[PET-OMat-S (machine-learned potential)] B3SbAs2 in Imm2, no. 44, (010) surface, d_slab = 15.7 Å: surface energy σ = 1.48 J/m²
[WC] CoCu in P2/m, (001) surface, 12.1 Å film: work function φ = 5.03 eV